Simulation summary

pristine Cu(111), Cl atom (bonded to Ge, and to Cu of the surface; one of 2 alike) of intact adsorbed GeCl2, at a coverage of 1.14/nm²
functional: r2SCAN ΔSCF on r2SCAN+rVV10 geometries
remark: its lab check passed, but had no case like this; at best metastable, as a reacted form is lower
Cl 2p3/2 binding energy (referenced to the Fermi level, calibrated to one measured line): 198.38 eV

bare monoclinic WO3(001), etch step F2(g) → F (on 1 O) + F (on 1 W) (F2 breaking its F-F bond), 1.08 nm² cell
functional: rev-vdW-DF2//r2SCAN+rVV10
remark: not checked against measurements; a lower path may exist
energy barrier from the adsorbed state: -0.01 eV
energy of the TS referenced to the separated reactants: -0.22 eV
backward reaction barrier: 1.11 eV
overall activation barrier (maximum energy increase from any state to a subsequent one): 0.00 eV